Calculated properties

We ran harmonic transition-state theory on optB88-vdW//rev-vdW-DF2 on the fragmentation of surface-bound SiH3SiH2 into surface-bound SiH3 and SiH2 on the silicon-terminated (10-11) face of MoSi2 in its hexagonal form (remark: the same calculation in rev-vdW-DF2 missed its lab check on barriers; a bond is so stretched that an adsorbate may be little more than its pieces; further bonds break past the saddle) and found that its log10 k_fwd (s⁻¹) at 200 °C is 10.5, its log10 k_fwd (s⁻¹) at 300 °C is 11.1 and its log10 k_fwd (s⁻¹) at 400 °C is 11.6. We ran harmonic transition-state theory on RPBE//rev-vdW-DF2 on Mo(CO)4* dissociation into Mo(CO)3* and CO* on Mo(110) and found that its log10 k_fwd (s⁻¹) at 200 °C is 11.8, its log10 k_fwd (s⁻¹) at 300 °C is 12.1, its log10 k_fwd (s⁻¹) at 400 °C is 12.3 and its log10 of the backward rate constant in site⁻¹ s⁻¹ at 300 °C and unit coverages is 7.3. We ran harmonic transition-state theory on r²SCAN+rVV10//rev-vdW-DF2 on the surface reaction NH* + O* → OH* + N* on the Si-terminated NiSi2(111) surface (remark: the same calculation in rev-vdW-DF2 missed its lab check on barriers; a lower minimum lies just before the saddle) and found that its log10 of the forward rate constant in s⁻¹ at 200 °C, per site at unit coverages is 13.0, its log10 of the forward rate constant in s⁻¹ at 300 °C, per site at unit coverages is 13.1 and its log10 of the forward rate constant in s⁻¹ at 400 °C, per site at unit coverages is 13.1. We ran harmonic transition-state theory on rev-vdW-DF2 on *Ta(CH3)3Cl2 + *Al(CH3)3 → *Al(CH3)3Cl + *Ta(CH3)3Cl on Al-terminated Al3Ta(110) (remark: this method missed its lab check on barriers; an adsorbed state has a lower form, perhaps behind a barrier; DFT didn't follow the whole path) and found that its log10 of the forward rate constant in s⁻¹ at 200 °C, per site at unit coverages is 7.8, its log10 of the forward rate constant in s⁻¹ at 300 °C, per site at unit coverages is 8.4 and its log10 of the forward rate constant in s⁻¹ at 400 °C, per site at unit coverages is 8.8. When the H-transfer step from adsorbed CH3CHC(O)CHCHC to the Rh(211) surface, CH3CHC(O)CHCHC* → CH2CHC(O)CHCHC* + H* is calculated with harmonic transition-state theory on RPBE//rev-vdW-DF2, the log10 k_fwd (s⁻¹) at 200 °C is 8.8, the log10 k_fwd (s⁻¹) at 300 °C is 9.4, the log10 k_fwd (s⁻¹) at 400 °C is 9.9 and the log10 of the backward rate constant in site⁻¹ s⁻¹ at 300 °C and unit coverages is 8.0. We ran harmonic transition-state theory on r²SCAN+rVV10//rev-vdW-DF2 on the reaction cyclo[CCCHCHCH]* → CCHCHCHC* on Si-terminated TaSi2(10-12) (remark: the same calculation in rev-vdW-DF2 missed its lab check on barriers; the surface itself rearranges) and found that its log10 k_fwd (s⁻¹) at 200 °C is 0.0, its log10 k_fwd (s⁻¹) at 300 °C is 2.5 and its log10 k_fwd (s⁻¹) at 400 °C is 4.3. When CHC(O)NC* dissociation into CNCO* and CH* on Ru(10-15) is calculated with harmonic transition-state theory on optB88-vdW//rev-vdW-DF2 (remark: the same calculation in rev-vdW-DF2 missed its lab check on barriers), the log10 k_fwd (s⁻¹) at 200 °C is 5.5, the log10 k_fwd (s⁻¹) at 300 °C is 6.8, the log10 k_fwd (s⁻¹) at 400 °C is 7.7 and the log10 of the backward rate constant in site⁻¹ s⁻¹ at 300 °C and unit coverages is 1.5. We ran harmonic transition-state theory on rev-vdW-DF2 on the reaction SiH2OC(CF3)(CHC(CF3)(O))* → hfac* + SiH2* on Ir(211) (hfac: hexafluoroacetylacetonate) (remark: this method missed its lab check on barriers; a pose with a barely broken bond is lower) and found that its log10 k_fwd (s⁻¹) at 200 °C is 1.6, its log10 k_fwd (s⁻¹) at 300 °C is 3.6 and its log10 k_fwd (s⁻¹) at 400 °C is 5.1. When the reaction Rh(Cp)* + H* → Rh* + CpH* on Si-terminated MnP-type RhSi(011) (axes b < a < c) is calculated with harmonic transition-state theory on rev-vdW-DF2 (remark: this method missed its lab check on barriers; the path may rise further; only an estimate, as no saddle converged), the log10 of the forward rate constant in s⁻¹ at 200 °C, per site at unit coverages is -11.4, the log10 of the forward rate constant in s⁻¹ at 300 °C, per site at unit coverages is -7.3, the log10 of the forward rate constant in s⁻¹ at 400 °C, per site at unit coverages is -4.4 and the log10 of the backward rate constant in site⁻¹ s⁻¹ at 300 °C and unit coverages is 1.6. We ran harmonic transition-state theory on rev-vdW-DF2 on the surface reaction CH3C(CH2)NCCHN_ads → CH3C(CH)NCCHN_ads + H_ads on CoAl(110), Al/Co termination (remark: this method missed its lab check on barriers) and found that its log10 k_fwd (s⁻¹) at 200 °C is 11.6, its log10 k_fwd (s⁻¹) at 300 °C is 12.0, its log10 k_fwd (s⁻¹) at 400 °C is 12.2 and its log10 of the backward rate constant in site⁻¹ s⁻¹ at 300 °C and unit coverages is 7.8. When the reaction CH2C(CH2)C(CH)CH* → CH2C(CH2)CCH* + CH* on Ru/Si-terminated CsCl-type RuSi(110) is calculated with harmonic transition-state theory on r²SCAN+rVV10//rev-vdW-DF2 (remark: the same calculation in rev-vdW-DF2 missed its lab check on barriers; the surface itself rearranges), the log10 k_fwd (s⁻¹) at 200 °C is -0.5, the log10 k_fwd (s⁻¹) at 300 °C is 2.0, the log10 k_fwd (s⁻¹) at 400 °C is 3.7 and the log10 of the backward rate constant in site⁻¹ s⁻¹ at 300 °C and unit coverages is 7.3. We ran harmonic transition-state theory on optB88-vdW//rev-vdW-DF2 on the reaction Mo(N(CH3)2)2(NH)* + H* → Mo(N(CH3)2)(NH)* + HN(CH3)2* on Mo/N-terminated β-Mo2N(001) (remark: the same calculation in rev-vdW-DF2 missed its lab check on barriers; the saddle is only one stage's, and another may be higher; DFT didn't follow the whole path) and found that its log10 of the forward rate constant in s⁻¹ at 200 °C, per site at unit coverages is -5.0, its log10 of the forward rate constant in s⁻¹ at 300 °C, per site at unit coverages is -1.6, its log10 of the forward rate constant in s⁻¹ at 400 °C, per site at unit coverages is 0.8 and its log10 of the backward rate constant in site⁻¹ s⁻¹ at 300 °C and unit coverages is -0.6.